Computed values

CdGaCl4 (P-1)
functional: r2SCAN+rVV10
average QTAIM charge of Cd: 0.68 e
average QTAIM charge of Ga: 1.64 e
average QTAIM charge of Cl: -0.58 e

Ca2SeAt2 (R-3m)
functional: r2SCAN+rVV10
average QTAIM charge of Ca: 1.49 e
average QTAIM charge of Se: -1.53 e
average QTAIM charge of At: -0.73 e

La2PSe (R-3m)
functional: r2SCAN+rVV10
average QTAIM charge of La: 1.64 e
average QTAIM charge of P: -1.85 e
average QTAIM charge of Se: -1.42 e

K2CaYbSb2 (P-4m2)
functional: r2SCAN+rVV10
average QTAIM charge of K: 0.76 e
average QTAIM charge of Ca: 1.35 e
average QTAIM charge of Yb: 1.25 e
average QTAIM charge of Sb: -2.06 e

BaZnF6 (R-3m)
functional: r²SCAN
average QTAIM charge of Ba: 1.79 e
average QTAIM charge of Zn: 1.83 e
average QTAIM charge of F: -0.60 e

ScMg2Au3 (P-3m1)
functional: r²SCAN
average QTAIM charge of Sc: 1.66 e
average QTAIM charge of Mg: 1.61 e
average QTAIM charge of Au: -1.63 e

Sr2PdPt3Si4 (P-4m2)
functional: r²SCAN
average QTAIM charge of Sr: 1.40 e
average QTAIM charge of Pd: -0.66 e
average QTAIM charge of Pt: -1.62 e
average QTAIM charge of Si: 0.68 e

La6CoPt2 (P21/c)
functional: r²SCAN
average QTAIM charge of La: 0.95 e
average QTAIM charge of Co: -1.53 e
average QTAIM charge of Pt: -2.08 e

CuScSnTe3 (C2/m)
functional: r2SCAN+rVV10
average QTAIM charge of Cu: 0.21 e
average QTAIM charge of Sc: 1.66 e
average QTAIM charge of Sn: 0.79 e
average QTAIM charge of Te: -0.89 e

InCrF4 (C2/c)
functional: r2SCAN+U
average QTAIM charge of In: 0.94 e
average QTAIM charge of Cr: 2.08 e
average QTAIM charge of F: -0.75 e

Sm3FeGaS7 (P63)
functional: r²SCAN
average QTAIM charge of Sm: 1.98 e
average QTAIM charge of Fe: 1.07 e
average QTAIM charge of Ga: 1.32 e
average QTAIM charge of S: -1.19 e

CsAuBr2 (R-3m)
functional: r2SCAN+rVV10
average QTAIM charge of Cs: 0.87 e
average QTAIM charge of Au: 0.13 e
average QTAIM charge of Br: -0.50 e

La3HfBi5 (P6_3/mcm)
functional: r2SCAN+rVV10
average QTAIM charge of La: 1.45 e
average QTAIM charge of Hf: 1.27 e
average QTAIM charge of Bi: -1.12 e

Cs2ZnBiH (P21/m)
functional: r2SCAN+rVV10
average QTAIM charge of Cs: 0.71 e
average QTAIM charge of Zn: 0.21 e
average QTAIM charge of Bi: -1.08 e
average QTAIM charge of H: -0.55 e

SrNi2BiSb (P2_1/m)
functional: r²SCAN
average QTAIM charge of Sr: 1.39 e
average QTAIM charge of Ni: -0.34 e
average QTAIM charge of Bi: -0.21 e
average QTAIM charge of Sb: -0.51 e

La3Ni4In7 (C2/m)
functional: r²SCAN
average QTAIM charge of La: 1.41 e
average QTAIM charge of Ni: -0.73 e
average QTAIM charge of In: -0.19 e

Cs2RbHgCl5 (Cmc2_1)
functional: r2SCAN+rVV10
average QTAIM charge of Cs: 0.86 e
average QTAIM charge of Rb: 0.86 e
average QTAIM charge of Hg: 0.91 e
average QTAIM charge of Cl: -0.70 e

MgIn2Ga (P4/mmm)
functional: r²SCAN
average QTAIM charge of Mg: 1.50 e
average QTAIM charge of In: -0.46 e
average QTAIM charge of Ga: -0.57 e

SrAu4In2Al (R-3m)
functional: r²SCAN
average QTAIM charge of Sr: 1.45 e
average QTAIM charge of Au: -1.09 e
average QTAIM charge of In: 0.55 e
average QTAIM charge of Al: 1.80 e

Rb3KMg2H8 (P-3m1)
functional: r²SCAN
average QTAIM charge of Rb: 0.82 e
average QTAIM charge of K: 0.78 e
average QTAIM charge of Mg: 1.61 e
average QTAIM charge of H: -0.81 e

Fe12N5 (P-31m)
functional: r²SCAN
average QTAIM charge of Fe: 0.62 e
average QTAIM charge of N: -1.49 e

Ta15W (Pm-3m)
functional: r²SCAN
average QTAIM charge of Ta: 0.06 e
average QTAIM charge of W: -0.90 e

Ba6Bi2AsN (P2_1/c)
functional: r2SCAN+rVV10
average QTAIM charge of Ba: 1.25 e
average QTAIM charge of Bi: -1.85 e
average QTAIM charge of As: -1.88 e
average QTAIM charge of N: -1.91 e

Ta3Ir4Al (P4/mmm)
functional: r²SCAN
average QTAIM charge of Ta: 1.34 e
average QTAIM charge of Ir: -1.57 e
average QTAIM charge of Al: 2.25 e

Ba2AgBi (Fm-3m)
functional: r2SCAN+rVV10
average QTAIM charge of Ba: 1.23 e
average QTAIM charge of Ag: -0.87 e
average QTAIM charge of Bi: -1.59 e

SrCrAsO6 (P312)
functional: r2SCAN+U
average QTAIM charge of Sr: 1.72 e
average QTAIM charge of Cr: 2.20 e
average QTAIM charge of As: 2.88 e
average QTAIM charge of O: -1.13 e

Ca2SbBr (C2/c)
functional: r2SCAN+rVV10
average QTAIM charge of Ca: 1.45 e
average QTAIM charge of Sb: -2.00 e
average QTAIM charge of Br: -0.91 e

Cs2AgAlCl6 (P-3m1)
functional: r2SCAN+rVV10
average QTAIM charge of Cs: 0.88 e
average QTAIM charge of Ag: 0.59 e
average QTAIM charge of Al: 2.47 e
average QTAIM charge of Cl: -0.80 e

Sc6NbAl3 (P2_1/m)
functional: r²SCAN
average QTAIM charge of Sc: 1.17 e
average QTAIM charge of Nb: -1.82 e
average QTAIM charge of Al: -1.74 e

Mg2PdPt5 (Pbam)
functional: r²SCAN
average QTAIM charge of Mg: 1.66 e
average QTAIM charge of Pd: -0.31 e
average QTAIM charge of Pt: -0.60 e

FePd9Ga2 (P4/mmm)
functional: r²SCAN
average QTAIM charge of Fe: 0.86 e
average QTAIM charge of Pd: -0.25 e
average QTAIM charge of Ga: 0.68 e

Cu3SeAt (Cm)
functional: r2SCAN+rVV10
average QTAIM charge of Cu: 0.27 e
average QTAIM charge of Se: -0.58 e
average QTAIM charge of At: -0.23 e